{"formula": "IGZO (InGaZnO4)", "sg": "No. 10", "case": "V_Zn-V_Zn associate, Ga and Zn ordered in rows, charge -1, spin 1/2, about C1 symmetry, nucleus: In with 6 O at 2.08 to 2.27 Å, 4.67 Å from the atom with the most spin", "xc": "DD-PBE0 on HSE06 geometries", "e²Qq/h of ¹¹⁵In [MHz]": 242, "Voronoi atomic spin population ρ [electrons]": 0.000}
{"formula": "bixbyite indium oxide", "case": "N_O-N_O associate, charge +1, spin 1/2, about C2 symmetry, nucleus: In with 4 O at 2.12 to 2.16 Å and 2 N at 2.22 Å, 2.22 Å from the atom with the most spin", "xc": "PBEsol on HSE06 geometries", "e²Qq/h of ¹¹⁵In [MHz]": -104, "Voronoi atomic spin population ρ [electrons]": 0.028}